compound; space group; case; functional; remark; calculated band gap [eV]; observed
ScSe; P63/mmc; -; vdW-DF-C09; -; 0.00; -
Bi2BrLaO4; P4/mmm; -0.8% [100] uniaxial strain; HSE06; -; 2.07; -
Bi2P6Sn3; R3m; using the Bi2Sn3As6 cell parameters; HSE06; -; 0.00; -
BeHg3S2Se2; Fmm2; +2% biaxial strain in the (001) plane; vdW-DF-cx; -; 0.20; -
alpha-SSn; Pnma; -2% [001] uniaxial strain; r2SCAN; -; 1.17; unstrained SSn (orthorhombic, Pnma): band gap 1.08 eV
Ti2ReB2; P4/mbm; -; BEEF-vdW; -; 0.00; -
Ca2VO3; Immm; +1.6% uniaxial strain along [010]; HISS; -; 4.61; -
Ba2ReH7; Cm; -0.8% biaxial strain in the (001) plane; HSE06; -; 2.43; -
CsRb3AuICl2; Pm; -; HSE06; -; 3.73; -
CaSe3; Aea2; -; HSE06; -; 0.97; -
AsBrCl2; P1; -; M05; -; 4.89; -
Ba2SeSr2Te7Ti2; P1; at 6 GPa; vdW-DF2; -; 0.44; -
AlIn2N3; P3m1; at 10 GPa; B1WC; -; 1.58; -
ScInPbCl6; P312; on the lattice of ScInPbBr6; r2SCAN; -; 3.77; -
CMo2Si2; P63/mmc; -; r²SCAN+rVV10+SOC; -; 0.00; -
Br8HfZr; P2; -; HSE06+D3; -; 4.06; -
BaMn2O8Sr2; R3m; -; r²SCAN+rVV10; -; 1.67; -
AgClSSr; P4/nmm; -; SCAN0; -; 3.16; -
MnNi; P4/mmm; using the MnCu cell parameters; LDA+SOC; -; 0.00; unstrained MnNi (L1_0, P4/mmm): band gap 0 eV (a metal, no gap)
AgCu6In; P-6m2; -; HSE06; -; 0.00; -
ScSeTe; Cm; -; HSE06; -; 0.00; -
Lu2NBi; P4/nmm; -; HSE06; -; 0.00; -
Zr2CrN; R-3m; -; LDA; doubtful: it relaxed to a cell whose proportions differ from the given one's by over 8%; 0.00; -
AsScSr; P4/nmm; -; LAK; -; 0.00; -
Cd3Hg2Te5; R3m; -; HSE06; -; 0.63; -
Pd2Pt; I4/mmm; -; PBEsol+DMFT; -; 0.00; -
AcKSe2; R-3m; -; PBE0-1/3; -; 4.57; -
L12 Pt3Sn; -; +2% isotropic strain within the (001) plane; HSE06; -; 0.00; -
BrCl5LuRb3; P1; -; r²SCAN+D4; -; 5.44; -
HfTa2Nb2; C2/m; on the lattice of TiTa2Nb2; r²SCAN+SOC; -; 0.00; -
AlInSe3; C2/m; at 1.5 GPa; r²SCAN0; -; 2.44; -
AsBGaN; P-6m2; -1% isotropic strain within the (0001) plane; LDA (VWN); -; 0.25; -